Computed values

rhombohedral Ba2LaO6Ru (R-3) by r²SCAN (remark: not the ground state) => calculated band gap 1.01 eV
orthorhombic GeTiZr (Ima2), same cell size and shape as TiNbGe by GGA-PBEsol => near-Fermi-level density of states (DOS, window half-width ≈ 0.2 eV) 0.538 states/eV per atom, orientationally averaged unscreened plasma frequency 3.611 eV, mean ρ_0 × λ over crystal directions 15.78 10⁻¹⁶ Ω m²
wurtzite BP (P63mc), +1.6% uniaxial deformation along [0001] by CAM-B3LYP => calculated band gap 4.72 eV; vs lab value: unstrained BP (adamantine, F-43m): band gap 2.0 eV (300 K)
hexagonal CSSc2 (P63/mmc) by HSE (remark: doubtful) => calculated band gap 0.42 eV
orthorhombic GeO4PbZn (Pmc21) by GGA-PBEsol => average volume per atom 13.2 Å³/atom
tetragonal CaO4W (I41/amd) by M06-SX => calculated smallest direct gap 6.589 eV
monoclinic Lu4N2O3 (C2/m) by DD-RSH-CAM => calculated smallest direct gap 4.050 eV
BaIrNiAu (R3m) by PBEsol+DMFT => max. long-lived d moment (PM state) 0.185 μB, max. d-shell μ_inst 1.000 μB, mass enhancement m*/m 1.322
rhombohedral MoNi4 (R-3m) by GGA-PBEsol => elastic stiffness c33 415.8 GPa, elastic stiffness c44 88.53 GPa, maximum atom-resolved spin moment 0.556 μB, polycrystalline Poisson's ratio ν (Hill average) 0.353, longitudinal wave speed c_L in a polycrystal 5.837 km/s, shear sound speed (polycrystalline) 2.780 km/s
tetragonal HfVW (P4/nmm) by MACE-MPA-0 (machine-learned potential) => formation energy from the elements 0.03 eV per atom
orthorhombic Bi2Sc3Se (Immm), same cell size and shape as Sc3Sb2Se by GGA-PBEsol (remark: without LO-TO splitting) => top zone-centre optical mode 248 cm^-1
cubic CoGaMn2 (F-43m), (001)-plane biaxial strain: +2.4% by r²SCAN => softest optical mode frequency at q = 0 (negative if unstable) 166.8 cm^-1